First-principles data

[HSE03] KNbO3 (R-3): computed band gap = 5.25 eV